Computed values

Q: What does r²SCAN+rVV10 give for HgIn$_{4}$As$_{4}$Se in No. 160 (absolute temperature 600 K)?
A: The κ$_{L}$ ∥ a (within one 100 nm grain) is 1.3 W/(m·K), the b-axis lattice thermal conductivity of a single 100 nm grain is 1.3 W/(m·K) and the grain-interior phonon thermal conductivity parallel to c at 100 nm grain size is 0.48 W/(m·K).

Task: estimate the r²SCAN+rVV10 and r²SCAN result for NSe$_{2}$ in No. 1.
Answer: vibrational frequency with the highest IR intensity 122 cm⁻¹, highest infrared intensity among the vibrational modes 2.42 km/mol, total IR intensity 9.85 km/mol and ω$_{LO}$,max 2392 cm⁻¹

Q: What does r²SCAN+U give for Cs$_{2}$MnF$_{6}$ in No. 225?
A: The average on-site force constant of Cs is 33 N/m, the average on-site force constant of Mn is 665 N/m and the average on-site force constant of F is 135 N/m.

Task: estimate the r²SCAN+U result for Mn(CO3)2 in P21/c (at 300 K).
Answer: κ$_{L}$ ∥ a (within one 100 nm grain) 9.7 W/(m·K), b-axis lattice thermal conductivity of a single 100 nm grain 2.7 W/(m·K) and grain-interior phonon thermal conductivity parallel to c at 100 nm grain size 7.0 W/(m·K)

Q: What does HSE06 with spin–orbit coupling give for holes in Ir$_{2}$S$_{3}$ in No. 60?
A: The maximum power factor divided by relaxation time at 300 K with a Seebeck coefficient magnitude of at least 100 μV/K is 3.8 ×10¹⁰ W/(m K² s) and the maximum power factor divided by relaxation time at 600 K with a Seebeck coefficient magnitude of at least 100 μV/K is 20 ×10¹⁰ W/(m K² s).

Task: estimate the r²SCAN+rVV10 result for Sr$_{4}$BiNTe in No. 107 (absolute temperature 600 K).
Answer: phonon frequency below which 50% of the heat is carried 39 cm⁻¹ and phonon frequency below which 90% of the heat is carried 304 cm⁻¹

Task: estimate the r²SCAN result for SrGeO$_{3}$ in No. 19.
Answer: vibrational contribution to the free energy at 50 K 64 meV per atom, vibrational contribution to the free energy at 100 K 62 meV per atom, vibrational contribution to the free energy at 200 K 50 meV per atom, vibrational contribution to the free energy at 298 K 30 meV per atom, vibrational contribution to the free energy at 600 K -67 meV per atom and vibrational contribution to the free energy at 1000 K -251 meV per atom

Q: What does HSE06 give for electrons in TmMgSn in No. 139?
A: The peak τ-scaled power factor σS²/τ at 300 K is 0.31 ×10¹⁰ W/(m K² s), the peak τ-scaled power factor σS²/τ at 600 K is 0.17 ×10¹⁰ W/(m K² s) and the peak τ-scaled power factor σS²/τ at 900 K is 0.082 ×10¹⁰ W/(m K² s).